{"compound": "bare GaN(10-10)", "system": "C atom (bonded to O and Mo, and to N of the surface) of intact adsorbed Mo(CO)6, coverage 1.01 per nm²", "method": "r2SCAN ΔSCF on r2SCAN+rVV10 geometries", "remark": "not checked against measurements; less sure, as electrons probably drifted into a level that the hole pulls down", "C 1s binding energy shift referenced to the C bonded to O and Mo in gas-phase hexacarbonylmolybdenum [eV]": -1.67, "final-state (screening) part of the C 1s shift (relative to C bonded to O and Mo in gaseous hexacarbonylmolybdenum) [eV]": -2.01}